Computed values

Within r2SCAN-D4/SMD//B3LYP-D4, the Si-Si bond-breaking attack of OH⁻(aq) on the Si(SiH3)2F-SiH3 cluster model of silicon (3 additional explicit H₂O, etchant at 1 mol L⁻¹, associative reaction path) (remark: this method missed its lab check; no saddle was found, so a constrained structure stands in for it) is found to have a ΔG‡ of TS2 (Si–Si scission, 25 °C) measured from the separated reactants of 17.6 kJ/mol. Within r2SCAN+rVV10, one V atom on free-standing monolayer 1T-PtSe2 with one Se vacancy in the upper face (where it lands from above, in a periodic sheet of 47 atoms) is found to have an E_HOMO vs. vacuum level on the side with the atom of -5.62 eV and a LUMO energy relative to the vacuum level on the atom's side of -4.47 eV. one Na interstitial in hydrogenated amorphous silicon carbide, a-SiC:H, at 42% H (Fermi energy at midgap) was studied in r2SCAN+rVV10 on r2SCAN geometries (remark: not checked against measurements; the glass is a bond-switching model), where its ground-state charge state equals 1 e. An In atom (neighbours O at 2.04, 2.07, 2.08, 2.19 and 2.27 Å; nearest metal Ga at 2.92 Å; 2.31 Å from the defect) at an O vacancy (charge +2; the missing O was bonded to 2 In and 1 Ga; nearest metals In at 2.3 Å, Ga at 2.9 Å, In at 3.0 Å, Ga at 3.7 Å and Ga at 3.8 Å) in glassy InGaZnO4 was studied in HSE06 on r2SCAN geometries (remark: such values missed their lab check, which had only other elements; a learned potential made the glass), where its QCC C_Q for In-115 equals -323 MHz and its ηQ equals 0.49. Within CCSD(T)//ωB97X-D3(BJ), dissociative electron ionisation of isolated Sn(SiH3) (products: Sn⁺, SiH3, 2 e⁻) (remark: not checked against measurements) is found to have a thermodynamic threshold energy at 0 K of 9.25 eV. Within PBEsol + non-self-consistent spin-orbit coupling on rescaled r2SCAN geometries, a freestanding (0001) thin film (t = 1.88 nm) of tantalum nitride (space group #187) (13 atomic layers thick, Ta-terminated top and bottom, current in the [11-20] direction at 300 K) (remark: not checked against measurements; functionals differ widely on its moments) is found to have a ballistic conductance per unit width G/W of 8.37 G₀/nm, a specific ballistic conductance Gb/A of 0.347 ×10¹⁵ S/m², an area-normalized ballistic conductance relative to bulk of 18.3 and a conductivity ratio σ/σ_bulk assuming equal, constant relaxation times of 17.6. Within r2SCAN-D4//ωB97X-D3(BJ), gaseous SiHFCl2 (name: dichlorofluorosilane) (remark: not checked against measurements) is found to have a VDE of the anion of 2.66 eV. AgSr (space group #62) (relaxed using the r2SCAN functional, b the shortest axis and a the longest) was studied in DFT-r2SCAN, where its ballistic-limit conductance per cross-sectional area, current crossing the (001) plane equals 0.272 ×10¹⁵ S/m², its ballistic-limit conductance per cross-sectional area, current crossing the (100) plane equals 0.333 ×10¹⁵ S/m², its ballistic-limit conductance per cross-sectional area, current crossing the (010) plane equals 0.362 ×10¹⁵ S/m², its ballistic-limit conductance per cross-sectional area, current crossing the (110) plane equals 0.385 ×10¹⁵ S/m², its ballistic-limit conductance per cross-sectional area, current crossing the (101) plane equals 0.282 ×10¹⁵ S/m² and its ballistic-limit conductance per cross-sectional area, current crossing the (011) plane equals 0.341 ×10¹⁵ S/m². Au on Al's site paired with one Al vacancy in AuAl (space group P21/m) (cell with β = 92°) was studied in PBEsol + transition-state theory with r2SCAN vibrations (remark: the same calculation in r2SCAN missed its lab check on diffusion in compounds; a lower path may exist), where its common logarithm of the defect's diffusion coefficient, in cm²·s⁻¹, at 300 °C across (001) equals -10.6. Within r2SCAN+rVV10//rev-vdW-DF2, the reaction CH2NH* → CHNH* + H* on Si-terminated HfSi(210) (axes b < c < a) (remark: the same calculation in rev-vdW-DF2 missed its lab check) is found to have an ETS − EIS, with the adsorbed reactant as initial state of 0.73 eV and an ETS relative to the gas-phase reactant of -1.28 eV. Within DFT-r2SCAN, a B interstitial in ordered Hf0.5Zr0.5O2 (space group #65) is found to have a Bader charge of the B atom in charge state +3 of 2.41 e, a Bader charge of the B atom in charge state -3 of -0.75 e, a Bader charge of the B atom in charge state -4 of -0.93 e and a Bader charge of the B atom in charge state -5 of -1.02 e. RuF3(OH)(H2O)2⁻ (aq) (octahedral coordination, spin doublet) was studied in ωB97M-V/SMD//B3LYP-D4 with no outer waters, where its smallest Ru–F Wiberg bond index (WBI) equals 0.36, its max. WBI(Ru–F) equals 0.41, its Wiberg bond index (WBI) between Ru and the hydroxo ligand equals 0.60 and its Wiberg bond index (WBI) of the Ru–water bond equals 0.30. Within LAK on r2SCAN geometries, an H atom (neighbours In at 1.87 Å (which has 4 O), In at 2.02 Å (6 O), In at 2.16 Å (5 O); nearest O at 2.28 and 2.29 Å) at interstitial H (charge -1; as H on metal; nearest metals In at 1.9 Å, In at 2.0 Å, In at 2.2 Å, In at 3.2 Å and Zn at 3.3 Å) in amorphous In-Zn oxide (In:Zn = 5:1) (remark: such values missed their lab check, which had only other elements; a learned potential made the glass; usually not the lowest form at this charge) is found to have a ²H NMR quadrupolar coupling parameter C_Q of 0.048 MHz and a ηQ of 0.77. Within ωB97M-V//PBE0-D3(BJ), the gas-phase reaction Al(NMe2)3 + NH3 → Al(NH2)(NMe2)2 + HNMe2 (remark: not checked against measurements) is found to have a reaction enthalpy change, ΔH_rxn (298 K) of -2.2 kJ/mol, a ΔG (298 K, 1 bar) of -14 kJ/mol, a ΔG (500 K, 1 bar) of -22 kJ/mol and a ΔG (700 K, 1 bar) of -31 kJ/mol. Within HSE06 ΔSCF on r2SCAN geometries, the N vacancy in beta-silicon nitride (charge -3, on the N site with 3 Si at 1.73 to 1.74 Å, atom: Si with 3 N at 1.82 to 1.97 Å and 2 Si at 2.44 Å, 1.3 Å from the defect) (remark: such values missed their lab check; the frozen core may make Si's shifts 10 to 20% too large) is found to have a Si 2p core-level shift (CLS) referenced to the ideal bulk crystal of -3.79 eV. Within r2SCAN+rVV10, an N atom (in C6H18HfN3; bonded to 2 C and Hf; accepting an H bond from O; one of 3 alike) of the adsorbed product of the step O-H* + Hf(NMe2)4 → O-Hf(NMe2)3* + HNMe2 on GaAs(110) slab with each top Ga terminated by a single OH and each top As by a single H (coverage 0.74 × 10¹⁴ cm⁻²) (remark: the surface is metastable, as it has a lower form; the product may have lower forms) is found to have a minimum bond distance r_min(N–C) of 1.45 angstrom, a largest bond length d(N–C) of 1.46 angstrom, a d_N-Hf of 2.07 angstrom, a H-bond distance as acceptor, measured to the H on the donor O of 2.14 angstrom and a z − z(top heavy atom of the adsorbate-free surface) of 2.0 angstrom. Within TASK, W_In with added H near the a-Al2O3/a-In3GaZn2O8 interface (distance from interface 1 into the amorphous In3GaZn2O8: 2.5 Å) (remark: one site in one model; a metastable level in HSE06; the glass itself may hold the carrier; includes a wider rearrangement of the stack; the same calculation in HSE06 missed its lab check) is found to have an Et − Ev (+3/+2), a-In3GaZn2O8 of 1.12 eV. gaseous GeEtCl (name: chloro(ethyl)germanium) was studied in binary-encounter-Bethe (BEB) theory on Hartree-Fock orbitals with an ωB97M-V threshold (remark: not checked against measurements), where its maximum total electron-impact ionization cross section equals 12.3 Å² and its electron energy at the ionization cross section maximum equals 66 eV. Within DD-PBE0 on HSE06 geometries, Ga replacing Al in sapphire (alumina) (charge -1, spin 1/2, about C3 symmetry, nucleus: Al with 6 O at 1.85 to 1.99 Å, 3.37 Å from the atom with the most spin, mean of 3 alike) (remark: this charge is never the stable one; the isotropic part lacks core polarization) is found to have an isotropic hyperfine parameter a for ²⁷Al of 4.74 MHz and a ²⁷Al dipolar hyperfine coupling b (A∥ = a_iso + 2b) of 0.54 MHz. Within DFT-HSE06, Ti replacing In next to an O self-interstitial in bixbyite indium oxide (space group #206) (ground-state structure at each charge state q) (remark: not checked against measurements) is found to have an Ω_rel for q = -1 with EF at the valence-band maximum of 3.4 Å³, a V_rel (q = -1, EF = CBM) of -2.5 Å³, a lowest (most negative or least positive) strain derivative of the formation energy among defect orientations, (001) biaxial tension, charge state -1, Fermi level at the valence band maximum of -63 meV/%, a (dE_f/dε_∥)_max over orientations, (001) biaxial strain, tension positive, q = -1, EF = E_VBM of -21 meV/%, a lowest slope of formation energy vs. tensile strain among defect orientations, uniaxial stress along [110], charge -1, Fermi level at the valence band maximum of -67 meV/% and a max ∂E_form/∂ε for [110] uniaxial stress, tension positive, maximum taken over orientations, charge state q = -1, εF = VBM of 49 meV/%. An O atom (of a hydroxyl; neighbours In at 2.08 Å (which has 6 O), In at 2.18 Å (5 O), Zn at 2.27 Å (5 O); H at 1.010 Å; 1.01 Å from the defect) at interstitial H (charge +1; as a hydroxyl; nearest metals Zn at 2.5 Å, Zn at 2.5 Å, In at 2.5 Å, Ga at 2.8 Å and Ga at 2.8 Å) in amorphous indium gallium zinc oxide with an atomic ratio of In:Ga:Zn = 4:2:3 (1 eV smearing, energy calibration from the experimental ZnO peak position) was studied in r2SCAN with a full core hole (remark: not checked against measurements; a learned potential made the glass), where its O K-edge absorption intensity at the top of peak 1 of 2 (as a cross section) equals 0.58 Mb and its σ_abs at O K-edge peak 2 of 2 equals 1.13 Mb. Within B3LYP-D4/C-PCM, the second transition state in the aqueous cleavage of the Si-N bond of Si(NHSiH3)2(NH2)-NH2 (a cluster model of silicon nitride) by HF (3 further explicit waters, etchant at 1 mol/L, associative path; at this point: Si-N breaks) is found to have a Si(central)–N(leaving) bond length of 2.771 angstrom and a magnitude of the imaginary wavenumber of 65 1/cm. Within harmonic transition-state theory on rev-vdW-DF2, the reaction CH3CH(CH2)CH3* → CH3CH(CH)CH3* + H* on Al-terminated γ-TiAl(110) (remark: this method missed its lab check on barriers) is found to have a log₁₀ of the forward rate constant kf (s⁻¹) at 200 °C of 5.9, a log₁₀ of the forward rate constant kf (s⁻¹) at 300 °C of 7.0, a log₁₀ of the forward rate constant kf (s⁻¹) at 400 °C of 7.8 and a log10 of the backward rate constant in site⁻¹ s⁻¹ at 300 °C and unit coverages of 2.5. A C atom (bonded to 3 H and N; one of 4 alike) of intact adsorbed SiMe2(NMe2)2 on Mo(110), with half a layer of O in threefold hollows (2×1) (coverage 0.89 per nm²) was studied in RPBE ΔSCF on r2SCAN+rVV10 geometries (remark: its lab check passed, but had no case like this), where its C 1s core-electron binding energy (CEBE) from EF on a scale anchored to one measured line equals 285.32 eV.